DFT results

Formula	Symmetry	System	Functional	Typical Ru–Ru nearest-neighbor distance [Å]	Typical nearest-neighbor distance from Ru to Si [Å]	Typical Si–Si nearest-neighbor distance [Å]
RuSi	Pm-3m	randomly placed Ru vacancies, 6.1 per 100 lattice sites, or 12% of the Ru sites	PBEsol	2.88	2.47	2.78